Simulation summary

amorphous form of Ga$_{2}$O$_{3}$, Ga atom (neighbours O at 1.84, 1.84, 1.85 and 1.85 Å; nearest metal Ga at 3.00 Å; 4.59 Å from the defect) at an O vacancy (charge +1; the missing O was bonded to 3 Ga; nearest metals Ga at 1.7 Å, Ga at 1.8 Å, Ga at 2.1 Å, Ga at 3.1 Å and Ga at 3.1 Å) | LAK on r2SCAN geometries (remark: a learned potential made the glass; this form is never the stable one in HSE06) | spin-up minus spin-down s-electron count in the atomic PAW sphere 0.006 electrons | p-projected spin density integrated over the atomic PAW sphere 0.004 electrons | d spin density integrated over the atom's PAW sphere 0.001 electrons
tetragonal ZrO$_{2}$ in P42/nmc with Y at 12.5% and Si at 6.25% of the cation sites and O vacancies at 3.12% of the O sites for charge neutrality, stress-free, Zr$_{26}$Y$_{4}$Si$_{2}$O$_{62}$ SQS supercell, one configuration | HSE06 on r2SCAN+rVV10 geometries (remark: not checked against measurements) | computed bandgap (counting any defect levels) 5.54 eV
HfZrO$_{4}$ (Pc), substitutional gallium impurity at the hafnium site ($\mathrm{Ga_{Hf}}$), polar orthorhombic phase, Hf and Zr in alternate (001) planes, charge +1, spin 1, about C1 symmetry | PBEsol on HSE06 geometries (remark: a lower, rearranged state exists) | total gallium spin population -0.01 electrons | total hafnium spin population -0.02 electrons | total oxygen spin population 2.06 electrons | total zirconium spin population -0.03 electrons
hydroxylated monoclinic HfO$_{2}$ ($\bar{1}$11) facet with 2.3 terminal OH and 2.3 μ-OH groups per nm², C atom (bonded to 3 H and C; one of 3 alike) of intact adsorbed AlEt3, surface coverage 0.76 nm⁻² | r2SCAN on r2SCAN+rVV10 geometries (remark: a bond of the surface opens) | Bader effective charge of carbon in the ground state 0.00 e | Bader charge on core-ionised C, counting the hole's positive charge -1.08 e | extra electrons in the adsorbate's Bader volumes with the core hole relative to the ground state (overestimate of charge transfer) 0.11 | range of initial-state C 1s core-level shifts among like atoms (max − min) 0.36 eV
gaseous CF3CN, name: trifluoroacetonitrile | B2GP-PLYP-D3(BJ)//ωB97X-D3(BJ) (remark: not checked against measurements) | anion vertical detachment energy 1.12 eV
tetragonal PbTiO$_{3}$ (P4mm), substitutional bismuth impurity at the lead site ($\mathrm{Bi_{Pb}}$) | DD-RSH-CAM (remark: this method missed its lab check on levels) | emission FWHM at 300 K for hole capture in charge state 0 0.72 eV
an isolated pair of neutral Mn and Cu atoms, lowest electronic state found, relative to the separate atoms | scalar-relativistic CCSD(T) (remark: not checked against measurements) | E$_{int}$ at R = 0.25 Å 7805.7 eV | E$_{int}$ at R = 0.35 Å 3444.3 eV | E$_{int}$ at R = 0.4 Å 2435.1 eV | E$_{int}$ at R = 0.45 Å 1674.3 eV | E$_{int}$ at R = 0.6 Å 607.4 eV | E$_{int}$ at R = 0.7 Å 340.8 eV
GaP (F-43m), interstitial H at the intrinsic stacking fault on (111), charge +1 | HSE06 on r2SCAN geometries (VASP) (remark: not checked against measurements; uncertain by about 0.005 eV from the potential step across the fault) | minimum segregation energy over sites in the planar fault, for the side of the polar fault on which the defect has the lower energy, negative if bound to the fault -0.059 eV
amorphous SiO$_{2}$ surface bearing 4.1 OH groups per nm², reaction O-H* + hexyne → O-(hexyne·H)* (hexyne = 3-hexyne), in-plane cell area 1.45 nm², pressure of the gas 10 Pa | transition-state theory on optB88-vdW//r2SCAN+rVV10 (remark: r2SCAN+rVV10 missed its lab check on sticking probabilities; one patch of a glass that a learned potential made; the slab has a lower form) | log10(r$_{net}$ / s⁻¹) per site at 150 °C, competing reactions neglected -6.7 | log10(r$_{net}$ / s⁻¹) per site at 250 °C, competing reactions neglected -5.6 | log10(r$_{net}$ / s⁻¹) per site at 350 °C, competing reactions neglected -4.9 | log10(r$_{net}$ / s⁻¹) per site at 450 °C, competing reactions neglected -4.5
surface decomposition of CH$_{3}$CH$_{2}$CH$_{2}$CH$_{3}$* to CH$_{3}$CH$_{2}$CH$_{2}$CH$_{2}$* + H* on the Al termination of θ-CuAl$_{2}$(001) | rev-vdW-DF2 (remark: this method missed its lab check) | reaction barrier measured from the adsorbed reactant 1.44 eV | E$_{a}$,app (from the gas-phase reactant) 1.08 eV
clean Pt(111) surface, tetrakis(dimethylamido)hafnium adsorbed on a full inhibitor layer of trimethoxy(propyl)silane (bound by Si(nPr)(OMe)3 → SiC6H15O3* + ½ H2; 1.8 per nm²), less one molecule per cell,, in-plane cell area 1.67 nm², pressure of the gas 10 Pa | transition-state theory on r2SCAN+rVV10 (remark: not checked against measurements; with estimated vibrations) | log10 of the fractional coverage of physisorbed or chemisorbed intact molecules in equilibrium with the gas at 250 °C, not counting reactions 0.0
bare W(110) versus amorphous SiO2 with 4.1 OH per nm², initial uptake of isopropoxodimethylaluminium after the inhibitor bis(dimethylamino)dimethylsilane (100 Pa; a layer with a one-molecule gap in each cell wherever it stays), precursor at 10 Pa | transition-state theory on optB88-vdW//r2SCAN+rVV10 (no better than guessing on published processes) (remark: r2SCAN+rVV10 missed its lab check on sticking probabilities; first steps on ideal surfaces, not a film's selectivity; one patch of a glass that a learned potential made; the reference surface relaxed to a lower form; the slab has a lower form; this approach missed its lab check on selectivity; uptake on SiO2 may be too high; uptake on W(110) may be too high) | log10[uptake rate on W(110) / uptake rate on SiO$_{2}$] at 150 °C 0.0 | log10[uptake rate on W(110) / uptake rate on SiO$_{2}$] at 250 °C 0.1 | log10[uptake rate on W(110) / uptake rate on SiO$_{2}$] at 350 °C 0.2
amorphous Si$_{3}$N$_{4}$ with 4.3×10¹⁴ cm⁻² NH$_{2}$ and 4.3×10¹⁴ cm⁻² NH, bis(cyclopentadienyl)dimethylhafnium adsorbed on a full inhibitor layer of acetic acid (bound by AcOH + NH2* → C2H3O2* + NH3; 4.3 per nm²), less one molecule per cell,, in-plane cell area 1.16 nm², pressure of the gas 10 Pa | transition-state theory on r2SCAN+rVV10 (remark: not checked against measurements; one patch of a glass that a learned potential made; the slab has a lower form; with estimated vibrations) | log10 of the fractional coverage of physisorbed or chemisorbed intact molecules in equilibrium with the gas at 250 °C, not counting reactions -5.8
gas-phase dissociative electron attachment e⁻ + 1-C4F8 → CF3CFCFCF2 + F⁻, parent molecule: octafluoro-1-butene | r2SCAN-D4//ωB97X-D3(BJ) (remark: not checked against measurements) | thermochemical threshold E$_{th}$(0 K) 1.01 eV
C (Fd-3m), N on C's site next to interstitial H, charge 0, C3v symmetry, atom: the defect's N, with 1 H and 3 C as neighbours | r2SCAN | highest single-atom vibrational wavenumber with all other atoms frozen 1001 cm-1 | Einstein wavenumber along the intermediate principal axis (all other atoms fixed) 982 cm-1 | single-atom vibrational frequency in the softest direction with all other atoms frozen 840 cm-1
free pair of neutral lithium and hafnium atoms, most stable electronic state found, E = 0 for the dissociated atoms | scalar-relativistic r2SCAN (remark: not checked against measurements) | E$_{int}$ at R = 0.125 Å 9118.2 eV | E$_{int}$ at R = 0.15 Å 6518.9 eV | E$_{int}$ at R = 0.2 Å 3609.1 eV | E$_{int}$ at R = 0.25 Å 2180.5 eV | E$_{int}$ at R = 0.3 Å 1415.8 eV | E$_{int}$ at R = 0.35 Å 966.2 eV
the gas-phase ion-pair formation e⁻ + SnH3Et → SnH2Et⁺ + H⁻ + e⁻ | r2SCAN-D4//ωB97X-D3(BJ) (remark: not checked against measurements) | thermochemical threshold E$_{th}$(0 K) 9.52 eV
free pair of neutral iron and zirconium atoms, most stable electronic state found, E = 0 for the dissociated atoms | scalar-relativistic ωB97M-V (remark: not checked against measurements) | E$_{int}$ at R = 1.2 Å 30.50 eV | E$_{int}$ at R = 1.3 Å 16.18 eV | E$_{int}$ at R = 1.4 Å 7.792 eV | E$_{int}$ at R = 1.5 Å 3.129 eV | E$_{int}$ at R = 1.6 Å 0.759 eV | E$_{int}$ at R = 1.8 Å -0.467 eV
amorphous ternary oxide containing indium and zinc in a mole ratio of 1 to 1, O atom (neighbours Zn at 2.01 Å (which has 4 O), Zn at 2.05 Å (4 O), In at 2.18 Å (6 O), In at 2.19 Å (6 O)), pristine, quenched model 1, 1 eV broadening, energies calibrated against the measured ZnO peak | r2SCAN with half a core hole (remark: such values missed their lab check; a learned potential made the glass) | O K-edge absorption threshold (taken at a cross-section of 0.25 Mb) 531.49 eV | absorption-weighted mean photon energy ⟨E⟩ at the O K edge from 528 to 548 eV 538.59 eV | oxygen K-edge absorption peak energy (1st of 3 peaks) 533.1 eV | energy of the 2nd of 3 maxima in the oxygen K-edge X-ray absorption spectrum 537.4 eV | energy of the 3rd of 3 absorption maxima at the oxygen K edge 540.5 eV
CHCHCHCC(a) → CHCHCC(a) + CH(a) at the Al-terminated Al$_{3}$Ta(110) surface | optB88-vdW//rev-vdW-DF2 (remark: the same calculation in rev-vdW-DF2 missed its lab check) | reaction barrier measured from the adsorbed reactant 1.75 eV
Si dangling-bond defect of the Si_2O≡Si type near the interface of Al$_{2}$O$_{3}$ on Si(001), 0.6 Å into the Si from interface 1, the upper (001) face of Si against Al2O3, total charge +1, reaction: Si-H + H in a bond of the channel → bare Si + H2 | r2SCAN (remark: one path at one site in one model; an end point may not be fully relaxed; more than one step, with one saddle converged; the path dips below its end; only H's modes are counted; the same calculation in HSE06 missed its lab check) | ZPE correction to the forward barrier (H) -0.083 eV | change in forward barrier height due to zero-point energy, deuterated -0.059 eV | ZPE(transition state) − ZPE(final state) for hydrogen -0.021 eV | zero-point energy correction to the reverse barrier for deuterium -0.015 eV | change in reaction energy due to zero-point energy, for hydrogen -0.063 eV | reaction ZPE change, products minus reactants, with D -0.044 eV
hydrogenated amorphous silicon carbonitride (SiCN:H) with 39% H (modelled as Si36N22C28H54), reaction Si-CH3 + H2 → Si-H + CH4 of one molecule with one Si-CH3 bond, at one 1.87 Å bond picked for a low transition state, with the attacked Si bonded to 2 N and 2 C, and the leaving C to 3 H and 1 Si at angles of 109°, 110° and 114° to the bond | PBE0-D3(BJ) on r2SCAN+rVV10 geometries (remark: barely checked against measurements; the glass is a bond-switching model; other bonds change too; probably about 0.2 eV too low, to judge by coupled cluster on molecules) | transition state energy E$_{TS}$ (referenced to the free gas and pristine glass) 2.56 eV | ΔE‡ relative to the molecule's lowest minimum beside the bond 2.68 eV
gaseous MoOClI, name: chloroiodooxomolybdenum | ωB97X-D3(BJ) | Hirshfeld charge on Mo 0.66 e | Hirshfeld charge on O -0.29 e | Hirshfeld charge on Cl -0.22 e | Hirshfeld charge on I -0.16 e | Hirshfeld spin population on the Mo atom 1.85 | Hirshfeld spin population on the O atom -0.06
amorphous InGaZnO4 of low density (5.53 g/cm³), O atom (bonded to 1 In, 1 Ga and 2 Zn; 2.78 Å from the defect) at an O vacancy holding one H (charge -1; as H on metal; the missing O was bonded to 1 Ga and 3 Zn; nearest metals Zn at 2.0 Å, Ga at 2.2 Å, Zn at 2.5 Å, Zn at 2.5 Å and Zn at 2.7 Å) | HSE06 on r2SCAN geometries (remark: such values missed their lab check; a learned potential made the glass; it may ionize in a larger cell; metals trap two of the electrons, and in HSE06 such forms are almost never as stable as charge +1) | oxygen-17 quadrupolar coupling C_Q 3.88 MHz